compound & space group & method & remark & B$_0$ [GPa] \\
\hline
hexagonal Hf$_3$Zr$_3$AuSb$_2$ & No. 189 & PET-OMat-S (machine-learned potential) & - & 115 \\
monoclinic Sc$_6$As$_4$TeS & No. 12 & hybrid DFT (HSE06) & - & 90 \\
rhombohedral MoCo$_3$Ge$_4$ & No. 146 & PET-OMat-S (machine-learned potential) & - & 151 \\
orthorhombic BaEuCu$_2$Ga$_4$ & No. 38 & MACE-MPA-0 (machine-learned potential) & - & 43 \\
rhombohedral Hg$_4$ZnSe$_2$Te$_3$ & No. 160 & DFT (PBEsol) & - & 46 \\
trigonal Ta$_3$TiC$_2$Sn$_2$ & No. 156 & DFT (PBEsol) & - & 155 \\
hexagonal Sb$_2$Si$_3$S$_9$ & No. 176 & PET-MAD-S 1.6 (machine-learned potential) & - & 18 \\
orthorhombic BaSr$_2$CaS$_4$ & No. 65 & DFT (r2SCAN) & - & 52 \\
orthorhombic Ta$_2$SnSe$_4$ & No. 44 & DFT (PBEsol) & - & 56 \\
Cs2PdS2 & Immm & DFT (PBEsol) & - & 34 \\
orthorhombic Cu$_2$SiSeTe$_2$ & No. 36 & DFT (PBEsol) & - & 64 \\
rhombohedral Ag$_4$CoIr$_3$Te$_8$ & No. 166 & MACE-MPA-0 (machine-learned potential) & - & 69 \\
tetragonal ZrPd$_2$Al$_5$ & No. 139 & MACE-MPA-0 (machine-learned potential) & - & 135 \\
monoclinic MgGaAlSe$_2$S$_2$ & No. 5 & hybrid DFT (HSE06) & - & 41 \\
tetragonal Hf$_2$FePtSb$_2$ & No. 122 & DFT (r2SCAN) & - & 153 \\
orthorhombic Cd$_6$Se$_4$TeS & No. 21 & DFT (PBEsol) & doubtful: it relaxed to a cell whose proportions differ from the given one's by over 8% & 51 \\
tetragonal Y$_2$CoAg & No. 123 & DFT (PBEsol) & - & 81 \\
orthorhombic Ta$_4$Mo$_3$Ir & No. 47 & PET-OMat-S (machine-learned potential) & - & 235 \\
cubic V$_{12}$CoPd$_3$ & No. 202 & MACE-MPA-0 (machine-learned potential) & - & 159 \\
rhombohedral Li$_2$CaAg$_2$As$_2$ & No. 166 & DFT (PBEsol) & - & 57 \\
monoclinic In$_2$Po$_5$ & No. 12 & PET-MAD-S 1.6+D3(BJ) (machine-learned potential) & - & 24 \\
hexagonal Ca$_2$RhIn$_3$ & No. 194 & PET-OMat-S (machine-learned potential) & - & 55 \\
monoclinic Bi$_7$SbS$_{12}$ & No. 6 & PET-OMAD-S+D3(BJ) (machine-learned potential) & - & 50 \\
orthorhombic BaCuMnSe$_3$ & No. 63 & MACE-MPA-0 (machine-learned potential) & - & 46 \\